ordered AgBr0.25Cl0.75 in P-43m, cubic
functional: r2SCAN
density: 4.630 g/cm³
mean distance to the nearest neighbour: 2.608 Å
lattice constant a: 6.051 Å
mean distance from Br to its 4 nearest neighbours: 2.699 Å
mean distance from Cl to its 4 nearest neighbours: 2.595 Å

InGaAl2O6 in Cm, monoclinic
functional: PBEsol
density: 5.128 g/cm³
mean distance to the nearest neighbour: 1.851 Å
lattice constant a: 12.35 Å
lattice constant b: 3.074 Å
lattice constant c: 5.857 Å
β of the conventional cell: 102.9 °